Computed values

* W4Ta3 in C2/m: MACE-MPA-0 (machine-learned potential) lowest optical phonon frequency at Γ (imaginary shown as negative) 131.8 cm-1
* tetragonal Ga<sub>3</sub>AsSb<sub>2</sub> in I-4m2, [001] axis strained uniaxially by -2.4%: PBEsol (remark: doubtful: differences from other cells or methods may come from unequal k-meshes, smearings or other settings) lowest optical phonon frequency at Γ (imaginary shown as negative) 50.99 cm-1
* hexagonal BaLiAs in P-6m2: RPBE lowest optical phonon frequency at Γ (imaginary shown as negative) 68.39 cm-1
* rhombohedral ordered Hg<sub>0.4</sub>Zn<sub>0.6</sub>S<sub>0.8</sub>Se<sub>0.2</sub> in R3m: Stillinger-Weber (force field) lowest optical phonon frequency at Γ (imaginary shown as negative) 38.73 cm-1
* 2H-WSSe: PBE+D3(BJ) lowest optical phonon frequency at Γ (imaginary shown as negative) 28.01 cm-1, mean clamped-ion dielectric constant 12.45, isotropically averaged refractive index n(λ → ∞) 3.529
* tetragonal ordered K<sub>0.8</sub>Na<sub>0.2</sub>Cl in I4/m, at a pressure of 4 GPa: PBE lowest optical phonon frequency at Γ (imaginary shown as negative) 67.78 cm-1, mean clamped-ion dielectric constant 2.490, isotropically averaged refractive index n(λ → ∞) 1.578, birefringence (n<sub>e</sub> − n<sub>o</sub>) 0.001
* ω-hafnium: PBE lowest optical phonon frequency at Γ (imaginary shown as negative) 61.73 cm-1
* LiMoS2 in R-3m: PET-OMAD-S (machine-learned potential) lowest optical phonon frequency at Γ (imaginary shown as negative) 214.6 cm-1
* trigonal MoHfC in P31m: PET-MAD-S 1.6 (machine-learned potential) lowest optical phonon frequency at Γ (imaginary shown as negative) 90.65 cm-1
* nickelskutterudite (NiAs<sub>3</sub>): PBEsol lowest optical phonon frequency at Γ (imaginary shown as negative) 94.84 cm-1
* YAlO3 in R-3: MACE-MPA-0+D3(BJ) (machine-learned potential) lowest optical phonon frequency at Γ (imaginary shown as negative) 171.2 cm-1
* rhombohedral ordered Ba<sub>0.5</sub>Sr<sub>0.5</sub>ZrO<sub>3</sub> in R3m: rigid-ion Morse (force field) (remark: doubtful) lowest optical phonon frequency at Γ (imaginary shown as negative) -67.95 cm-1